First-principles data

Crystal & System & Theory & Remark & Adsorption energy ΔE_ads of the unreacted species (more negative = more strongly bound) [eV] & Energy of reaction for infinitely separated reactants and products [eV] & Reaction energy ΔE at the most favourable site found (isolated reactants to isolated products) [eV] & E(adsorbed products) − E(separated reactants) [eV] \\
\hline
α-quartz SiO2(0001) with 9.7 F per nm² & etch step (*O)SiF3 + ClF3(g) → *OClF2 + SiF4(g) (ClF3 breaking the last Si-O back bond; once the site has reacted with 1 HF), 1.44 nm² cell & RPBE//r2SCAN+rVV10 & not checked against measurements & 0.20 & -0.23 & -0.12 & 0.37 \\